Calculated properties

Crystal	Symmetry	Case	Theory	Result
RbMgP	P4/nmm	-	DFT (PBEsol)	lowest zone-centre optic mode frequency (negative when imaginary) 74.03 cm^-1; ⟨ε_∞⟩ 6.279; average lattice thermal conductivity at room temperature 3.387 W/m-K; lattice contribution to the thermal conductivity normal to the c axis at room temperature 4.417 W/m-K; lattice thermal conductivity in the c direction at room temperature 1.327 W/m-K; κ_l,avg (300 K, no isotope scattering) 3.430 W/m-K
SrAu2PdGe	Imm2	-	DFT (PBEsol)	lowest zone-centre optic mode frequency (negative when imaginary) 60.03 cm^-1; total EPC strength λ 0.398; mean free path of electrons at room temperature 7.616 nm
NbAsS	Immm	+3% uniaxial strain along [001]	DFT (r2SCAN)	lowest zone-centre optic mode frequency (negative when imaginary) 72.18 cm^-1
Cd6Te5Se	Cm	+1.5% biaxial strain in the (010) plane	hybrid DFT (HSE06)	lowest zone-centre optic mode frequency (negative when imaginary) 29.27 cm^-1